Calculated properties

[DFT (PBE)] silver chromium hafnium sulfide AgCrHfS₄ (P2/m): computed energy band gap = 0.2 eV
[DFT (LDA)] Nb₃WMo₃ intermetallic (R3m), +3% (0001) biaxial strain, out-of-plane dimension fixed: computed energy band gap = 0.0 eV
[AM05] NbW₂Mo intermetallic (P2/m), under biaxial strain of +2% in the (001) plane: computed energy band gap = 0.0 eV
[DFT (PBE)] potassium lanthanum ruthenium oxide KLaRu₂O₆ (Amm2), under biaxial strain of +4.5% in the (001) plane: computed energy band gap = 0.0 eV
[DFT (LDA)] NaHNb2O6 (R3): computed energy band gap = 2.9 eV
[HSE06@PBE] AlCl3 (C2/m), -1.5% biaxial strain in the (001) plane: computed energy band gap = 6.6 eV
[rVV10] Pd2SnGe (Pmn21): computed energy band gap = 0.0 eV
[DFT (PBEsol)] SnSi₂O₆ (C222), at the lattice parameters of Si₂GeO₆: computed energy band gap = 3.3 eV